Calculated properties

r2SCAN meta-GGA run on amorphous InGaZnO4 (cooled at 270 K/ps), O atom (bonded to 2 In and 1 Ga; 3.89 Å from the defect) at an O vacancy (charge +2; the missing O was bonded to 3 In and 1 Zn; nearest metals In at 1.8 Å, Zn at 2.2 Å, In at 2.4 Å, In at 2.6 Å and Zn at 3.3 Å) (remark: not checked against measurements; a learned potential made the glass; includes a lasting rearrangement of the glass; without the cell's charged background, about 0.2 eV higher per unit of positive charge; with the core hole its sign may differ) finished: initial-state O 1s binding-energy shift (relative to its element's mean in the defect-free film) = -0.09 eV, initial-state O 1s binding-energy shift (relative to the same atom without the defect) = 0.38 eV